Formula & Space group & Theory & Result \\
\hline
C$_{11}$H$_{15}$BO$_{3}$ & P$\bar{1}$ & r2SCAN+rVV10 & conduction-band effective mass at 14° from the normal to the (001) plane 2.2 m_0; electron effective mass at 23° from the a axis 4.2 m_0; electron effective mass m$_{e}$* (18° off the b-axis) 17 m_0 \\
MgRh$_{6}$In$_{5}$ & Cmmm & r²SCAN & maximum ρλ over the transport axes 23.9 ×10⁻¹⁶ Ω m² \\